Calculated properties

ferroelectric t-PbTiO3(001) (P4mm) between (001)-oriented vanadium plates with no voltage across them, tFE = 17 cation layers, PbO-terminated, BCC V strained to the ferroelectric's lattice, sharp interfaces, single domain
functional: PBEsol on r²SCAN+rVV10 geometries
remark: not checked against measurements; the electrode is strained by up to 7.9%; carriers spilled into the film in r2SCAN+rVV10, so barriers and fields reflect a pinned band edge, not the interface
out-of-plane electric field in the film (negative if it opposes the polarization): 0.1 MV/cm

free-standing (0001) film of 4 cation layers cut from layered hexagonal (P63/mmc) AlN, indexing cell: 3.3 × 3.3 × 4.1 Å, adsorbates: none
functional: one-shot HSE06 on r²SCAN+rVV10 orbitals and geometries
remark: not checked against measurements
surface energy (mean of both faces): 0.89 J/m²
energy relative to the bulk wurtzite (P63mc) phase: 486.5 meV per cation
energy of the crystal that it was cut from relative to the bulk wurtzite (P63mc) phase: 227.3 meV per cation

the gas-phase ion-pair formation e⁻ + V(O)H2 → V(O)H⁺ + H⁻ + e⁻
functional: CCSD(T)//ωB97X-D3(BJ)
remark: not checked against measurements; some of this molecule's thresholds have a large triples correction
thermochemical threshold energy at 0 K: 9.86 eV

C (space group Fd-3m, cubic), phosphorus at an interstitial site
functional: DFT (r2SCAN)
remark: the spin is unsure; a lower state may be missing
unpaired electrons (charge +1): 0.0
unpaired electrons (charge 0): 1
unpaired electrons (charge -1): 0.0
local moment on the P atom (charge 0, in its PAW sphere): 0.00 μB